Computed values

Task: estimate the transition-state theory on optB88-vdW//r²SCAN+rVV10 (no better than guessing on published processes) result for the initial uptake of bis(2,4-dimethylpentadienyl)ruthenium with no inhibitor on amorphous Si3N4 with 4.3 NH2 and 4.3 NH per nm² versus amorphous SiO2 with 4.1 OH per nm² (precursor at 10 Pa) (remark: r2SCAN+rVV10 missed its lab check on sticking probabilities; first steps on ideal surfaces, not a film's selectivity; one patch of a glass that a learned potential made; the limits are for a further step that takes 1 s or no time; the slab has a lower form; this approach missed its lab check on selectivity; uptake on Si3N4 may be too high; uptake on SiO2 is rough).
Answer: lower limit of log10 of the uptake rate on Si₃N₄ over that on SiO₂ at 150 °C -6.8 and upper limit of log10 of the uptake rate on Si₃N₄ over that on SiO₂ at 150 °C -0.8